First-principles data

* Al5Co4V (P4/mmm, #123): HSE06 hybrid DFT (remark: doubtful: it includes the strain energy of another functional's geometry) enthalpy of formation -0.4 eV atom⁻¹
* MoNbS2Se2 (Imm2, #44), V_Nb^× defect (next to 4 S and 2 Se), supercell size: 24 atoms: rVV10 DOS within ~0.4 eV of E_F 0.312 states/eV per atom
* Hf3Si2 (P4/mbm), Cd substituting for Hf (4-fold site), 16.7% Cd: HSE06 hybrid DFT DOS within ~0.4 eV of E_F 0.311 states/eV per atom
* trigermanium tetranitride (Ge3N4) (P31c, #159), Rh_Ge defect (site 2 of 2), substituted fraction x = 1/12: HSE06 hybrid DFT calculated largest eigenvalue gap in the neighborhood of the Fermi level 1.811 eV, calculated E_LUMO − E_HOMO 1.811 eV, total magnetization of the cell 1 μ_B, max. atomic spin moment m_s 0.467 μ_B
* ditantalum pentoxide (Ta2O5) (Pmmn, #59), Al_Ta defect, dopant: Al, 25%: DFT (PBEsol) (remark: doubtful: the moment doesn't fit the electron count, so bands are partly filled on this k-mesh) total magnetization of the cell 1.738 μ_B, max. atomic spin moment m_s 0.902 μ_B
* Ga6PtHf (R-3m, #166), Hf_i^× defect, supercell size: 32 atoms: r2SCAN-L DOS within ~0.4 eV of E_F 0.339 states/eV per atom
* CdCa2Sb2 (100) (Cmc2_1, #36), thickness t = 9.2 Å: HSE12+SOC calculated lowest direct bandgap 1.155 eV
* HgCd7S7Se (R3m, #160), Cu_i^× defect, 48-atom supercell, referenced to the pure elements: HSE06 hybrid DFT (remark: doubtful: it includes the strain energy of another functional's geometry) energy of formation 1.7 eV
* In5Te2Se2S (11-20) (R3m, #160), thickness t = 6.2 Å: DFT (PBEsol) ⟨d_NN⟩ 2.775 Å, z_max − z_min of the slab's atomic positions 4.563 Å, shortest interatomic distance d_min 2.590 Å
* Nb3HfCN2 (100) (Imm2, #44), thickness t = 11.0 Å: N12 (remark: doubtful: it includes the strain energy of another functional's geometry) surface energy γ 2.0 J/m^2
* Mo5V6Ti (010) (Cmmm, #65), thickness t = 19.4 Å: DFT (PBEsol) surface energy γ 2.9 J/m^2
* SnCrO2 (R-3m, #166), V_Sn^× defect, supercell size: 28 atoms: MS-PBEl DOS within ~0.4 eV of E_F 0.180 states/eV per atom, spin polarization P close to the Fermi level 46.70 %, total magnetization of the cell 20.87 μ_B, max. atomic spin moment m_s 2.892 μ_B
* MgPd7Te2 (I4/mmm), neutral Pd interstitial, 30-atom cell, from the pure elements: PET-OMat-S (machine-learned potential) energy of formation 0.0 eV
* Pd15AgSn4 (P4/mmm), neutral Pd vacancy (site 4 of 6), 40-atom cell, from the pure elements: r2SCAN meta-GGA energy of formation 1.3 eV
* Ga6P3As2Sb (Cm, #8), Ge_As defect (site 2 of 2), substituted fraction x = 1/6: r2SCAN meta-GGA unit-cell parameter a 13.29 Å, unit-cell parameter b 3.954 Å, unit-cell edge length c 11.34 Å, average distance from the dopant site to its 4 nearest neighbors 2.397 Å, change in average atomic volume -0.007 %
* Rh3Cr (Pm-3m, #221), Cd_Rh defect, substituted fraction x = 1/24: r2SCAN meta-GGA (remark: doubtful) unit-cell parameter a 3.802 Å, average distance from the dopant site to its 12 nearest neighbors 2.748 Å, change in average atomic volume 1.350 %
* SnGe11Si2 (Cm, #8), V_Si^× defect (site 1 of 2), supercell size: 42 atoms: r2SCAN meta-GGA total magnetization of the cell 0.000 μ_B, max. atomic spin moment m_s 0.000 μ_B
* ZnCuLa4 (110) (P4/mmm, #123), thickness t = 10.5 Å: r2SCAN meta-GGA DOS within ~0.2 eV of E_F 1.183 states/eV per atom
* PbSn3Nb2 (Fdd2, #43): optB88-vdW calculated bandgap 0.0 eV
* Nb2TiK3O9 (P-3m1, #164), V_O^× defect (next to 1 Nb and 1 Ti), supercell size: 30 atoms: DFT (PBEsol) DOS within ~0.4 eV of E_F 0.000 states/eV per atom
* ScIn4GaN6 (P3), Ge substituting for In (site 1 of 2), 1 in 12: DFT (PBEsol) energy of substitution -0.3 eV
* ZnBa2O3 (C2/c, #15), Ru_Zn defect, substituted fraction x = 1/4: HSE06 hybrid DFT (remark: doubtful: a missing or small moment may come from starting with too little spin, or none) total magnetization of the cell 2 μ_B, max. atomic spin moment m_s 1.252 μ_B
* ZrMo2Se4Te2, neutral Te vacancy (next to 1 Mo and 2 Zr) in a sheet, 27-atom cell, from the pure elements: SCAN+rVV10 (remark: doubtful: it includes the strain energy of another functional's geometry) energy of formation 1.7 eV
* AuAg14Zn (Amm2), neutral H interstitial, 32-atom cell: r2SCAN meta-GGA DOS within ~0.4 eV of E_F 0.242 states/eV per atom